Computed values

With r2SCAN, we obtain for a neutral vacant tin site (next to 1 Ge and 3 Sn) in Ge₆SiSn₅ (P1) (24-site supercell) a density of states within about 0.4 eV of the Fermi level of 0.245 states/eV per atom.
With r2SCAN, we obtain for TaMo intermetallic (P4/nmm) a density of states within about 0.4 eV of the Fermi level of 0.683 states/eV per atom.
Calculations on a thin (100)-oriented layer of MgPtIn intermetallic (~14 Å thick, outermost In replaced by Al) with HSE06 yield a density of states within about 0.2 eV of the Fermi level of 0.198 states/eV per atom.
With HSE06, we obtain for a (010)-oriented surface of strontium uranium copper sulfide (Sr₂UCu₂S₅) (C2/m) (3.9 Å thin film) an electron affinity of 2.40 eV.
Calculations on a substitutional gold impurity at the copper site (site 1 of 2) in Ag₃Cu₄ intermetallic (R3) (1 out of 16) with HSE06 (remark: doubtful: it includes the strain energy of another functional's geometry) yield a substitution energy of -0.34 eV.
With HSE06, we obtain for the (001) surface of NiNbO4 (C2/m) (18.4 Å film) (remark: doubtful: it includes the strain energy of another functional's geometry) a surface energy of -0.55 J/m2.
With OFR2, we obtain for neutral xenon in an interstitial position in Hf₃Cu₂Zn₃ intermetallic (P6̄2m) (24-site supercell) a density of states within about 0.4 eV of the Fermi level of 0.591 states/eV per atom.
With r2SCAN, we obtain for a (100)-oriented surface of GeSn₄Te₅ (I4) (4.9 Å thin film) a surface energy of 0.26 J/m2.
Calculations on a substitutional aluminum impurity at the zinc site (site 3 of 5) in mercury zinc telluride (Hg₂Zn₅Te₇) (Cm) (Al doping level: 20%) with r²SCAN+D3(BJ)-ATM yield a computed widest gap near the Fermi level of 0.805 eV and a computed gap between filled and empty levels of 0.000 eV.
Calculations on neutral antisite sulfur on the selenium sublattice (site 1 of 4) in Cd₄SSe₄Zn (R3m) (30-atom supercell, referenced to the pure elements) with SevenNet-l3i5 (machine-learned potential) yield a formation energy of -0.06 eV.
With PET-OMat-S (machine-learned potential), we obtain for AuAg₅ intermetallic (P6̄2m) a formation energy of -0.04 eV/atom.
Calculations on a neutral vacant strontium site in strontium silver germanide (SrAgGe₃) (I4mm) (25-atom supercell, referenced to the pure elements) with PET-OMAD-S (machine-learned potential) yield a formation energy of 3.03 eV.
With LDA, we obtain for a substitutional rhenium impurity at the silicon site in alpha-iron disilicide (1 out of 16) (remark: doubtful: it includes the strain energy of another functional's geometry) a substitution energy of 2.14 eV.
Calculations on neutral antisite selenium on the gold sublattice (2-fold site) in AuOScSe (P2₁) (32-atom supercell, referenced to the pure elements) with HSE06 (remark: doubtful: it includes the strain energy of another functional's geometry) yield a formation energy of 1.12 eV.
Calculations on Se substituting for N in Yb2CN2O2 (P-3m1) (1 in 8) with r²SCAN+SOC (remark: doubtful: it includes the strain energy of another functional's geometry) yield a substitution energy of 1.47 eV.
Calculations on the (10-10) surface of Mg4IrRh3 (R-3m) (5.0 Å film) with optB88-vdW yield a computed band gap of 0.00 eV.